Computed values

Within GGA-PBEsol, V_S^{×} in tetragonal In2CuMnS4 (space group No. 121) (32-atom simulation cell, with respect to the elemental phases) is found to have an E_f of 1.28 eV.
Au_Al^{×} in tetragonal Pd4Au3Al (space group No. 139) (32-atom simulation cell, with respect to the elemental phases) was studied in GGA-PBEsol, where its E_f equals 2.37 eV.
V_Zr^{×} in tetragonal Zr2PdNiCu2Ga2 (space group No. 115) (32-atom simulation cell, with respect to the elemental phases) was studied in GGA-PBEsol, where its E_f equals 0.87 eV.
Within r²SCAN, a neutral Ag-on-Al antisite (site 4 of 4) in AgGa2Al5 (space group C2/m) (32-atom cell, from the pure elements) is found to have an E_f of -0.04 eV.
V_S^{×} (site 1 of 2) in monoclinic Ge7S2SeTe4 (space group No. 8) (42-atom simulation cell, with respect to the elemental phases) was studied in r²SCAN (remark: doubtful: it includes the strain energy of another functional's geometry), where its E_f equals 2.09 eV.
Within mBEEF, a neutral Ti vacancy in TiSiO4 (space group P63mc) (36-atom cell, from the pure elements) (remark: doubtful: it includes the strain energy of another functional's geometry) is found to have an E_f of 17.43 eV.
Within HSE, V_Si^{×} (site 7 of 11) in orthorhombic ordered Ge0.0625Si0.9375 (space group No. 25) (32-atom host supercell, Ge-rich regime) (remark: doubtful: it includes the strain energy of another functional's geometry) is found to have an E_f of 4.31 eV.
Hf_i^{×} in monoclinic HfZrS2Se2 (space group No. 10) (24-atom simulation cell, with respect to the elemental phases) was studied in PET-OMAD-S+D3(BJ) (machine-learned potential), where its E_f equals -1.81 eV.